| Crystal | Symmetry | Case | Method | Shear modulus [GPa] | Young's modulus [GPa] |
|---|---|---|---|---|---|
| LaLuF₆ | #31 | - | DFT-r2SCAN | 44 | 115 |
| LaOsIrSi₂ | #119 | - | DFT-PBE | 94.8 | 234 |
| CoPd₅P | #123 | - | DFT-r2SCAN | 64 | 172 |
| Hf₂NiAl₃ | #166 | - | DFT-r2SCAN | 99.7 | 242 |
| YbZnSi | #194 | - | DFT-r2SCAN | 45 | 109 |
| Tl₃TmTeSe₅ | #8 | - | r²SCAN+rVV10 | 17 | 44 |
| HoPd₂Ge | #62 | - | DFT-PBE | 43.8 | 117 |
| Th2Zn17-type Sm₂Zn₁₇ | - | - | DFT-PBE | 51.7 | 128 |
| CuAu-I-type MnIr | - | - | DFT-PBE | 166.5 | 405 |
| NiMnCr₂O₆ | #146 | - | r²SCAN+U | 120 | 306 |
| U₂Co₂Sn | #127 | spin polarization neglected | DFT-r2SCAN | 36 | 99 |
| BiRhSe | #198 | - | DFT-r2SCAN | 63 | 158 |
| Zr2SbAs | R3m | - | DFT-r2SCAN | 63 | 159 |
| Ti₂N₂BrF | #2 | - | r²SCAN+rVV10 | 26 | 67 |
| Li₂Mg₅Ni₃O₁₀ | #2 | - | DFT-r2SCAN | 111 | 270 |
| Ra2CePaO6 | C2/m | - | DFT-r2SCAN | 44 | 117 |